First-principles data

We ran transition-state theory on r2SCAN+rVV10 (no better than guessing on published processes) on the initial uptake of tetrakis(dimethylamido)hafnium after the inhibitor butylphosphonic acid (100 Pa; a layer with a one-molecule gap in each cell wherever it stays) on bare Mo(110) surface relative to amorphous HfO2 with 6.7 OH nm⁻² (under 10 Pa of precursor) (remark: this method missed its lab check on sticking probabilities; first steps on ideal surfaces, not a film's selectivity; one patch of a glass that a learned potential made; this approach missed its lab check on selectivity; uptake on HfO2 may be too high; uptake on Mo(110) may be too low) and found that its orders of magnitude by which uptake on Mo(110) is faster than on HfO2 at 150 °C is -51.3 and its orders of magnitude by which uptake on Mo(110) is faster than on HfO2 at 250 °C is -42.5.